With r2SCAN meta-GGA, we obtain for Br substituting for O (site 2 of 2) in MgSiO3 post-perovskite (Cmcm) (1 in 36) an a-axis lattice constant of 2.728 Å, a lattice parameter b of 9.300 Å, a c of 6.757 Å, an average distance from the dopant site to its 2 nearest neighbors of 2.309 Å and a per-atom volume change ΔV/V_0 of 5.487 %. With MACE-MPA-0 (machine-learned potential), we obtain for orthorhombic TiRh3In2 (Cmmm) a ΔH_f of -0.59 eV atom⁻¹.